DFT results

At the ωB97M-V//r²SCAN+rVV10 level, the reaction O-[C3H9Si]* + HfCp(OMe)3 → O-Hf(C5H5)(OMe)2* + [C3H9Si]OMe (HfCp(OMe)3 = (cyclopentadienyl)trimethoxohafnium) at a full inhibitor layer of (dimethylamino)trimethylsilane (bound by SiMe3(NMe2) + H* → SiC3H9* + C2H7N; 2.8 per nm²), less one molecule per cell, on amorphous SiO2 with 4.1 OH per nm² (1.45 nm² cell) (remark: not checked against measurements; one patch of a glass that a learned potential made; the slab has a lower form) shows a reaction energy from the separated reactants to the adsorbed products of -0.33 eV.

At the r²SCAN+rVV10//rev-vdW-DF2 level, the reaction HN(CH3)2* → N(CH3)2* + H* on Si-terminated tetragonal MoSi2(112) precovered with 2.4 N(CH3)2 per nm² (in-plane cell area 1.24 nm²) (remark: not checked against measurements) shows a ΔE_rxn (species adsorbed separately) of -0.09 eV.

According to optB88-vdW//rev-vdW-DF2, the reaction CHCHCCO* → CHCHC* + CO* on Ru(10-15) (remark: not checked against measurements) has a ΔE_rxn (species adsorbed separately) of -1.05 eV.

At the ωB97M-V//r²SCAN+rVV10 with a CCSD(T) cluster correction level, the reaction N-H* + Ge2H6 → N-GeH2(GeH3)* + H2 on amorphous Si2N2O with 1.7 NH2, 3.4 OH and 3.4 NH per nm² (1.18 nm² cell) (remark: not checked against measurements; its edge-sharing tetrahedra may be unusually reactive; one patch of a glass that a learned potential made; the slab has a lower form) shows a reaction energy from the separated reactants to the adsorbed products of -0.08 eV and a net reaction energy with reactants and products at infinite separation of -0.08 eV.